DFT results

According to r2SCAN, Bi12Mg36N11 (P4/mmm) has a net moment of 0.00 μB per atom.
According to r2SCAN, RuAs3 (Im-3) (remark: the magnetic order is undecided) has a net moment of 0.04 μB per atom.